Compound & Symmetry & System & Theory & Result \\
\hline
germanium selenide & - & 2D sheet & HSE03 & ionization energy 4.7 eV \\
3R-molybdenum diselenide & R3m & 2D sheet, 2 layers & r2SCAN+rVV10 & mean electron mass 0.52 m_e \\